Computed values

Crystal  Symmetry  Case  Functional  Remark  Energy of formation [eV]
La2Ir4CuSi3  P-4m2  neutral Ir vacancy (site 2 of 3), 30-atom cell, from the pure elements  r2SCAN+SOC  doubtful: it includes the strain energy of another functional's geometry  2.57
ZnCd5S2Se4  Cm, #8  neutral S vacancy (site 1 of 2), 36-atom supercell, referenced to the pure elements  MACE-MPA-0+D3(BJ) (machine-learned potential)  -  2.77